Computed values

- Ta substituting for Al at the Σ5 (310)[001] symmetric tilt grain boundary in CsCl-type IrAl, substituting for Al 2.0 Å from the boundary plane, one solute atom per 0.85 nm²: r2SCAN (remark: not checked against measurements) ΔE_seg from a substitutional site in bulk IrAl (negative = attractive) -1.44 eV